Computed values

* H-covered Si(001)-2×1, reaction BCl3(g) + H* → BCl2* + HCl(g) (exchange with a surface group; the two bonds swap partners) at a surface Ge atom next to Si, 2.36 nm² cell: r2SCAN+rVV10 length of the new B-Ge bond in the product 2.05 Å
* otherwise H-passivated Ge(001)-2×1 surface, reaction BH3(g) → BH2* + H* (dissociative adsorption) at the two atoms of one dimer (bare Ge and bare Ge), 2.56 nm² cell: r2SCAN+rVV10 (remark: other bonds change too) length of the new B-Ge bond in the product 2.00 Å, length of the new H-Ge bond in the product 1.55 Å